Computed values

PBEsol run on In1 La1 O3(10-10) (P63/mmc), 13.2 Å film finished: specific surface energy = 0.75 J/m²
HSE06 run on Ir3Co (I4/mmm), (100) surface, 5.6 Å film (remark: doubtful: it includes the strain energy of another functional's geometry) finished: specific surface energy = 2.97 J/m²
PBEsol run on Al1 Co1 Y2(110) (P4/mmm), 9.6 Å film finished: specific surface energy = 1.32 J/m²
LDA run on In1 Se4 Sn3(110) (P4/mmm), 11.8 Å film (remark: doubtful: it includes the strain energy of another functional's geometry) finished: specific surface energy = 0.30 J/m²